Calculated properties

formula & space group & system & functional & calculated energy gap [eV] \\
\hline
HfSSe & No. 156 & -1.2% (0001) biaxial strain & hybrid DFT (HSE06) & 1.04 \\
TiSnTe$_{4}$ & No. 10 & lattice fixed to that of ZrSnTe$_{4}$ & rev-vdW-DF2 & 0.00 \\